Computed values

rubidium germanium bromide (No. 160); HSE06 hybrid DFT; calculated E_g^dir: 1.26 eV; calculated E_g (with SOC): 1.20 eV [experimental value: RbGeBr3 (perovskite): band gap 2.74 eV]
Ga3ZnSc2 (No. 156); r2SCAN meta-GGA; σ_abs/V for a small spherical nanoparticle in water at λ = 400–700 nm: 12 μm²/μm³; σ_abs/V for a small spherical nanoparticle in water at λ = 700–1350 nm: 3.6 μm²/μm³
KCs2BO3 (No. 5); r2SCAN meta-GGA; electron effective mass m*: 0.53 m_0
BaRhBiSb (P4/nmm); r²SCAN+rVV10; density of states at the Fermi level: 0.71 per eV per atom
V2CaO4 (No. 70); r²SCAN+U; m*_h,∥c: 5.3 m_0; m_h* (∥ b): 8.0 m_0
Au9Pd3Ca2 (No. 21); r2SCAN meta-GGA; PDOS(E_F) of calcium 3d orbitals per eV per atom of Ca: 0.11; PDOS(E_F) of palladium 4d orbitals per eV per atom of Pd: 0.23; PDOS(E_F) of gold 5d orbitals per eV per atom of Au: 0.055
Co2ZnPbF8 (No. 10); HSE06 hybrid DFT; calculated E_g^dir: 4.99 eV; calculated E_g (with SOC): 4.96 eV
Zn11AuY (No. 12); r2SCAN meta-GGA; unscreened Drude plasma energy: 5.71 eV; minimum Drude plasma frequency over polarization directions: 5.01 eV; first (lowest) plasmon energy: 12.17 eV; localized surface plasmon resonance quality factor −ε_1/ε_2 at 633 nm: 0.33; solar absorptance α_s (opaque): 30 %; fraction of daylight transmitted by a 10-nm-thick film: 17 %
BiSn3Ir4Sr2 (No. 115); r2SCAN meta-GGA; ε′(633 nm): -6.2; ε″(633 nm): 13
GaCd2NaS4 (No. 121); r2SCAN meta-GGA; electron effective mass m*: 0.22 m_0
WMoC2 (Imm2); r2SCAN meta-GGA; E_form: -0.15 eV/atom
AlAgNa2As2 (No. 72); r2SCAN meta-GGA; V_zz(Al): -0.69 ×10²¹ V/m²; asymmetry parameter η of the Al EFG tensor: 0.75; Al quadrupolar coupling constant C_Q (absolute value): 2.44 MHz; highest zero-field quadrupole resonance frequency of the Al nuclei: 0.672 MHz; V_zz(As): -2.93 ×10²¹ V/m²; asymmetry parameter η of the As EFG tensor: 0.22
Y8GeSe3S3 (No. 166); r2SCAN meta-GGA; hyperbolic bandwidth: 0.00 eV; ⟨ε_2^inter⟩ (800–2500 nm): 23
ScYLa2S6 (No. 14); r2SCAN meta-GGA; r2SCAN band gap before spin-orbit correction: 2.34 eV
Ag2RbCs3F9 (No. 164); r2SCAN meta-GGA; effective mass of electrons in the (001) plane: 4.8 m_0
Ru2SrGe2 (No. 139); r2SCAN meta-GGA; modulus of rigidity (G): 57.5 GPa; tensile modulus: 140 GPa; Poisson's ratio (μ): 0.22; crystallographic density D_x: 7.50 g/cm3; bulk modulus: 79.5 GPa; A^U: 0.45
AuY4PTe2 (No. 10); r²SCAN+rVV10; ε″ (interband, 3 eV): 8.9; ε″ (interband, 5 eV): 8.9
tungsten(VI) oxytetrabromide (No. 87); r²SCAN+rVV10 shifted to the HSE06 gap; calculated onset–gap separation (E_onset − E_gap): 0.01 eV; optical absorption edge at 10 μm⁻¹ (direct transitions only): 1.94 eV; α_direct at λ = 589 nm: 26 per μm; η_max of an ideal 0.5 μm thick solar cell (direct transitions only): 28.3 %
MnCa2Cl6 (No. 58); r²SCAN+U+rVV10; conduction-band density-of-states effective mass: 3.6 m_0; effective density of states in the conduction band at 300 K: 1.7e+20 per cm³; energy separation to the next conduction band of the same spin: 0.00 eV; energy of the opposite-spin conduction band minimum above the CBM: 0.42 eV; effective mass of holes: 6.7 m_0; DOS effective mass m*_DOS (holes): 8.9 m_0
SrCu3Ga2 (Cmcm); r2SCAN meta-GGA; ε′(633 nm): -11; ε″(633 nm): 17
Zr2TiIr3 (Immm); r2SCAN meta-GGA; V_zz(Zr): 3.29 ×10²¹ V/m²; asymmetry parameter η of the Zr EFG tensor: 0.88; Zr quadrupolar coupling constant C_Q (absolute value): 14.0 MHz; highest zero-field quadrupole resonance frequency of the Zr nuclei: 3.77 MHz; V_zz(Ti): -1.96 ×10²¹ V/m²; asymmetry parameter η of the Ti EFG tensor: 0.90
Ga3PtY (No. 107); r2SCAN meta-GGA; σ_abs/V for a small spherical nanoparticle in water at λ = 400–700 nm: 16 μm²/μm³; σ_abs/V for a small spherical nanoparticle in water at λ = 700–1350 nm: 5.1 μm²/μm³
Zn3PtMg (No. 11); r2SCAN meta-GGA; elastic stiffness constant C11: 165 GPa; elastic stiffness constant C12: 59.0 GPa; elastic stiffness constant C13: 76.8 GPa; elastic stiffness constant C22: 161 GPa; elastic stiffness constant C23: 46.4 GPa; elastic stiffness constant C33: 129 GPa
Pd9Zr2Y (No. 123); r2SCAN meta-GGA; modulus of rigidity (G): 81.4 GPa; tensile modulus: 210 GPa; Poisson's ratio (μ): 0.29; crystallographic density D_x: 10.4 g/cm3; bulk modulus: 168 GPa; A^U: 0.17
In2NbZr (No. 123); r2SCAN meta-GGA; ε″ (interband, 3 eV): 14; ε″ (interband, 5 eV): 12
Cu3LaSr (No. 63); r2SCAN meta-GGA; E_form: -0.11 eV/atom
CaGe2S4 (No. 62); r²SCAN shifted to the HSE06 gap; refractive index in the long-wavelength limit: 2.52; electronic contribution to the dielectric constant: 6.34; index of refraction at 589 nm: 2.73; long-wavelength birefringence: 0.128; birefringence (λ = 589 nm): 0.146; optical absorption edge at 1 μm⁻¹ (direct transitions only): 2.57 eV
Mg2Ca3 (No. 43); r2SCAN meta-GGA; ε″ (interband, 3 eV): 2.6; ε″ (interband, 5 eV): 2.7
Ga5Cu3La2 (No. 115); r2SCAN meta-GGA; Cu–Ga nearest-neighbor distance: 2.39 Å; minimum Cu–Cu interatomic distance: 2.44 Å; minimum Ga–Ga interatomic distance: 2.64 Å; La–Cu nearest-neighbor distance: 3.22 Å
ZnIr4Nb3 (No. 123); r2SCAN meta-GGA; ε″ (interband, 3 eV): 22; ε″ (interband, 5 eV): 13
Ag5SrGe2 (No. 71); r2SCAN meta-GGA; density of states at the Fermi level: 0.31 per eV per atom
CuRuLa2N (No. 123); r2SCAN meta-GGA; ε″ (interband, 3 eV): 8.6; ε″ (interband, 5 eV): 7.2